Calculated properties

C₁₈H₁₆N₄O₂S (P1) by r2SCAN+rVV10 => distance to the next valence band 0.21 eV
Cu₄FeSe₄ (I-42m) by r2SCAN => site moments (Fe) 3.31 μB, site moments (Se) 0.06 μB
PuRh₂Au (P4/mmm) by r2SCAN => electrons per atom (filled shells, Au 5d) 9.5, band centre from the Fermi level (filled shells, Au 5d) -4.87 eV
La₃ScMg₄ (P4/mmm) by r2SCAN => interband ε2 (0.5 eV) 61, interband ε2 (0.75 eV) 42, interband ε2 (1 eV) 38, interband ε2 (1.25 eV) 34, interband ε2 (1.5 eV) 27, interband ε2 (2 eV) 16
NaLi₂I₂Br (Cmc2₁) by r2SCAN+rVV10 => energy above hull 50 meV/atom, cohesive energy 2.94 eV/atom, density 3.15 g/cm³, formation energy with spin-orbit coupling -1.463 eV/atom
La2Co2P2N (C2/m) by r2SCAN => quadrupole coupling size (N) 1.01 MHz, highest NQR line (N) 0.827 MHz
K₃VO₄·7H₂O (P2₁) by r2SCAN => electrons per atom (filled shells, H 1s) 0.4, band centre from the valence band top (filled shells, H 1s) -6.38 eV
LaAg(SO₄)₂ (P-3m1) by r2SCAN shifted to the HSE06 gap => refractive index at 589 nm (across c) 1.66, refractive index at 589 nm (along c) 1.67
Sr₂As₂O₇ (C2/m) by r2SCAN => energy above hull 38 meV/atom, cohesive energy 4.90 eV/atom, density 4.06 g/cm³
ordered La₂NBr₀.₅Cl₀.₅ (P-6m2) by r2SCAN => wavelength (dip in reflectance) 440 nm, reflectance (dip in reflectance) 8 %
La2O2(O2) (Amm2) by r2SCAN => mean Bader charge (La) 2.11 e, mean Bader charge (O) -1.06 e
Rb₄GeS₄ (P4₂/nmc) by r2SCAN+rVV10 => mean electron mass 0.46 electron masses